crystal, space group, case, theory, remark, result
TaW4Mo intermetallic, #164, "neutral antisite W on the Ta sublattice, 36-atom cell", r2SCAN, -, density of states within about 0.4 eV of the Fermi level 0.407 states/eV per atom
TiNbVSn intermetallic, #216, -, r2SCAN, doubtful, density of states within about 0.2 eV of the Fermi level 0.165 states/eV per atom; mean Fermi velocity 2.323 10⁵ m/s; largest spin moment on one atom 2.115 μB
rhodium silver selenide Rh2AgSe4, #141, "Se-site Te, 1 in 16", PBEsol, -, density of states within about 0.4 eV of the Fermi level 0.473 states/eV per atom
Zn8S3Se2Te3, #6, "neutral Te monovacancy (site 2 of 3), 32-atom cell, from the pure elements", LDA, doubtful: it includes the strain energy of another functional's geometry, formation energy 3.47 eV
RbClF6, #148, -, r2SCAN, -, lattice constant a 7.496 Å; lattice constant c 7.400 Å; density 3.249 g/cm³; mean distance to the nearest neighbour 1.942 Å; mean distance from Rb to its 12 nearest neighbours 2.988 Å
FeRhPdZn intermetallic, #216, "(110) face, 8.4 Å film", r²SCAN+rVV10, -, density of states within about 0.2 eV of the Fermi level 0.457 states/eV per atom; largest spin moment on one atom 3.496 μB
B2 PdAl, Pm-3m, "Hf substituting for Pd, 3.7% Hf", HSE06, -, density of states within about 0.4 eV of the Fermi level 0.281 states/eV per atom
tetragonal BaO2, I4/mmm, "Ti substituting for Ba, 1 in 8", r2SCAN, -, calculated widest gap near the Fermi level 2.708 eV; calculated gap between filled and empty levels 2.708 eV
Ti6MoFe intermetallic, #139, -, PBEsol, -, density of states within about 0.4 eV of the Fermi level 1.407 states/eV per atom
strontium gold tin selenide SrAu2SnSe4, #23, -, BLYP, doubtful: it includes the strain energy of another functional's geometry, formation energy -0.63 eV/atom
InSiTe3, #162, "In-site Cu, 1 in 6", HSE06, -, calculated widest gap near the Fermi level 0.549 eV; calculated gap between filled and empty levels 0.000 eV
Y3PtPd2Sn3 intermetallic, #189, -, r2SCAN, -, formation energy -1.06 eV/atom
AuInBi intermetallic, #12, "Bi-site As, 1 in 8", r²SCAN+SOC, -, density of states within about 0.4 eV of the Fermi level 0.373 states/eV per atom
Ba2GeO2S2(010) slab, #11, 6.1 Å film, MACE-MPA-0+D3(BJ) (machine-learned potential), -, surface energy 0.54 J/m2
magnesium mercury sulfide MgHgS2, #122, "neutral Hg monovacancy, 40-atom cell", PBEsol+D3(BJ), "doubtful: the moment doesn't fit the electron count, so bands are partly filled on this k-mesh", net spin moment of the cell 1.852 μB; largest spin moment on one atom 0.164 μB
manganese selenide MnSe, #119, "Mn-site Al, 1 in 16", r2SCAN, -, lattice constant a 4.140 Å; lattice constant c 5.762 Å; mean distance from the doped site to its 4 nearest neighbours 2.414 Å; change in volume per atom -0.981 %